bare (110) face of tungsten, bis(ethylcyclopentadienyl)ruthenium adsorbed on a full inhibitor layer of 3-hexyne (bound by hexyne → C6H9* + ½ H2; 3.4 per nm²), less one molecule per cell,, supercell area 1.48 nm², p_gas = 10 Pa
functional: transition-state theory on rev-vdW-DF2//r2SCAN+rVV10
remark: not checked against measurements; with estimated vibrations
log10 of the equilibrium fractional coverage by the intact molecule at 250 °C, ignoring reactions: -7.8

Mo(110) surface covered by half a monolayer of oxygen on triply coordinated sites in a (2×1) pattern, HfCl4 adsorbed, supercell area 1.12 nm², p_gas = 10 Pa
functional: transition-state theory on optB88-vdW//r2SCAN+rVV10
remark: not checked against measurements
log10 of the equilibrium fractional coverage by the intact molecule at 250 °C, ignoring reactions: 0.0

bare (111) face of copper, acetylacetone (enol) adsorbed, supercell area 0.88 nm², p_gas = 10 Pa
functional: transition-state theory on rev-vdW-DF2//r2SCAN+rVV10
remark: this method missed its lab check on desorption
log10 of the equilibrium fractional coverage by the intact molecule at 250 °C, ignoring reactions: -7.8

amorphous Si3N4 film surface with NH2 and NH site densities of 4.3 and 4.3 nm⁻², respectively, Mo(CO)6 adsorbed on a full inhibitor layer of 2,2,6,6-tetramethyl-3,5-heptanedione (enol) (bound by Hthd + NH2* → C11H19O2* + NH3; 1.7 per nm²), less one molecule per cell,, supercell area 1.16 nm², p_gas = 10 Pa
functional: transition-state theory on ωB97M-V//r2SCAN+rVV10
remark: not checked against measurements; one patch of a glass that a learned potential made; the reference layer relaxed to a lower form; the slab has a lower form; with estimated vibrations
log10 of the equilibrium fractional coverage by the intact molecule at 250 °C, ignoring reactions: -6.2